First-principles data

## Rh(MeCp)(chd) adsorbed on Rh(211) precovered with 11.2 H per nm², 1.78 nm² cell, chd: 1,3-cyclohexadiene
rev-vdW-DF2 results
remark: an adsorbate's ring lies on the surface, and has nearly left its metal
shortest Rh(adsorbate)–Rh(surface) bond length: 2.72 Å
nearest surface Rh distance from adsorbate C: 2.04 Å
longest C–C bond in the adsorbed species: 1.54 Å
maximum Rh–C bond distance in the adsorbate: 2.35 Å